First-principles data

compound	space group	case	lab value	theory	B_0 [GPa]
Ir2LaB2	Fddd, #70	-	-	DFT-PBE	186
RhRuKSb2	P4/nmm, #129	-	-	DFT-r2SCAN	37
BeCr2P	P2_1/m, #11	NSP calculation	-	DFT-r2SCAN	224
V4Cr2C3H3	C2/m	-	-	DFT-r2SCAN	221
Cr2WSi6	I4/mmm, #139	-	-	DFT-r2SCAN	219
TlCl	Fm-3m	-	TlCl (Pm-3m): bulk modulus = 23.6 GPa	DFT-r2SCAN	22
InRhY	Pnma, #62	-	-	DFT-r2SCAN	106
Re3TiB2	Fmm2, #42	-	-	DFT-r2SCAN	343
ScSm2N3	P-3m1, #164	-	-	DFT-PBE	158
Ni9Al7	Pm-3m	no spin	-	DFT-PBE	165
NiInSn2	P4/nmm	-	-	DFT-r2SCAN	76
TaVBe	Imma	-	-	DFT-r2SCAN	187
Cr3Si11O16Se9	P-3m1	-	-	r2SCAN+rVV10	50
Pd3Ni3SiAs2	P-62m, #189	-	-	DFT-r2SCAN	172
AlNiTi	P4_122, #91	-	-	DFT-r2SCAN	150
CeBr3	P63/m	-	-	DFT-r2SCAN	30
HgPd2Sr	R-3m, #166	-	-	DFT-r2SCAN	86
Ru2BaSb2	I4/mmm, #139	NSP calculation	-	DFT-r2SCAN	62
O3-sodium titanium disulfide	R-3m, #166	-	-	DFT-r2SCAN	64
YbRbI3	Pnma, #62	-	-	r2SCAN+rVV10	17
K6U2Mo4O21	P-1	-	-	r2SCAN+rVV10	30
Ce2OsIr3	P63/mmc	-	-	DFT-PBE	198
ReMoSc	Imma, #74	-	-	DFT-r2SCAN	202
Sn2Cu2VTi	P6_3/mmc, #194	-	-	DFT-r2SCAN	112